optB88-vdW on rev-vdW-DF2 geometries predicts that an ordered monolayer of the phosphonic acid C11H25O3P (R-PO(OH)2 → RPO3H* + H*, R = undecyl, H* on a surface anion) on bare anatase TiO2(101) (3.45 molecules per nm², 2 per cell) (remark: this kind of calculation missed its lab check; such changes were mostly too negative) has a coating-induced vacuum level shift without band bending of -1.35 eV. RPBE gives an ordered alloy with arsenic at a site fraction x = 1/8 on the nitrogen sublattice of AlN (P6<sub>3</sub>mc) (hexagonal wurtzite, P3m1-symmetric Al<sub>8</sub>N<sub>7</sub>As cell with no net charge, stretched along [0001], free of lateral and shear stress) a tensile Cauchy stress σ at a strain of 10.6% of 23.0 GPa and a tensile Cauchy stress σ at a strain of 10.9% of 22.9 GPa.